Calculations on the etch step (*Ge)(*GeH)2GeH + Br(g) → (*Ge)(*GeH)2Ge• + HBr(g) (Br• taking H) on Ge(110), with one H on each top Ge atom (1.36 nm² cell) with r2SCAN+rVV10 (remark: other bonds change too; the etchant has already bound at the start; the saddle may be that of another motion) yield a change Δp in the outward component of the cell's electric dipole moment from the starting surface to the activated complex of -0.85 e Å, a TS Hirshfeld charge (reacting Ge atom) of 0.06 e, a TS Hirshfeld charge (reacting H atom) of -0.05 e and a TS Hirshfeld charge (reacting Br atom) of -0.28 e.
With r2SCAN+rVV10, we obtain for the etch step (*Si)(*SiH)2Si(CH3) + HF(g) → (*Si)(*SiH)SiF(CH3) + *SiH2 (HF breaking the Si-Si chain bond) on Si(110), with one H on each top Si atom (1.25 nm² cell) a change Δp in the outward component of the cell's electric dipole moment from the starting surface to the activated complex of -0.22 e Å, a TS Hirshfeld charge (reacting F atom) of -0.21 e, a TS Hirshfeld charge (reacting H atom) of 0.01 e and a change Δp in the outward component of the cell's electric dipole moment from the starting surface to the final state with products adsorbed of -0.05 e Å.
With r2SCAN+rVV10, we obtain for the etch step (*AsH)(*Cl)GaCl2 → the surface without it + GaCl3(g) (GaCl3 leaving; once the site has reacted with 3 HCl) on bare In0.5Ga0.5As(110) (1.46 nm² cell) (remark: the alloy is an ordered stand-in) a Δμ<sub>⊥</sub> per cell (outward positive, post-step minus pre-step surface, any gas product gone) of 0.65 e Å.
Calculations on the etch step (*N)2(*NH)SiCl + HF(g) + H2O(g) → (*N)(*NH)SiClF + *NH + H2O(g) (HF breaking the Si-N back bond (to *N), with H2O as the proton's relay) on β-Si<sub>3</sub>N<sub>4</sub>(0001) at surface densities of 6.0 Cl nm⁻² and 6.0 NH nm⁻² (1.50 nm² surface cell) with r2SCAN+rVV10 yield a Δμ<sub>⊥</sub> per cell (outward positive, post-step minus pre-step surface, any gas product gone) of -0.06 e Å.
With r2SCAN+rVV10, we obtain for the reaction InMe3 → InMe2* + Me* (dissociative adsorption) on bare Cu2O(111) (1.24 nm² supercell) (remark: the reference surface relaxed to a lower form; the surface rearranged as it relaxed) a surface-normal dipole change per cell (outward positive), from the surface before the step to the adsorbed products of 0.52 e Å.
Calculations on the reaction O-SiH2(NMe2)* + NH3 → O-SiH2(NH2)* + HNMe2 (co-reactant's ligand exchange; following O-H* + SiH2(NMe2)2 → O-SiH2(NMe2)* + HNMe2; the grafted Si is bonded to one O of the surface) on α-cristobalite SiO2(101) with 4.9 single silanols per nm² (1.63 nm² cell) with r2SCAN+rVV10 yield an outward dipole of the supercell after the reaction and removal of any gaseous by-product, minus that of the pre-reaction surface of -0.13 e Å.
With r2SCAN+rVV10, we obtain for the etch step *Al + *OH + HF(g) + NH3(g) → *Al-F + H2O(g) + NH3(g) (HF turning OH into H2O, with NH3 as the proton's relay) on AlN(10-10) with each topmost Al capped by one OH and each topmost N by one H (0.93 nm² surface cell) (remark: the saddle covers only a later part of the step; the surface is metastable, as it has a lower form) a change Δp in the outward component of the cell's electric dipole moment from the starting surface to the activated complex of 0.59 e Å.
With r2SCAN+rVV10, we obtain for the etch step *Ga + *AsH2 + HBr(g) → *Ga-Br + AsH3(g) (HBr turning AsH2 into AsH3; once the site has reacted with 2 HBr) on bare GaAs(110) (1.35 nm² cell) a change Δp in the outward component of the cell's electric dipole moment from the starting surface to the activated complex of 0.04 e Å and a Δμ<sub>⊥</sub> per cell (outward positive, post-step minus pre-step surface, any gas product gone) of -0.26 e Å.
With r2SCAN+rVV10, we obtain for the reaction Cl* + H* → HCl(g) (recombinative desorption) at two top atoms that face each other across a trough (Ga-Cl and P-H) on otherwise uncovered GaP(110) (1.25 nm² supercell) an outward dipole of the supercell after the reaction and removal of any gaseous by-product, minus that of the pre-reaction surface of 0.19 e Å.
Calculations on the etch step CF4(g) → CF3 (on 1 O) + F (on 1 Ge) (CF4 breaking its C-F bond) on pristine (110) facet of rutile-phase GeO<sub>2</sub> (1.07 nm² surface cell) with r2SCAN+rVV10 (remark: sensitive to the slab's thickness) yield a change Δp in the outward component of the cell's electric dipole moment from the starting surface to the final state with products adsorbed of -0.10 e Å.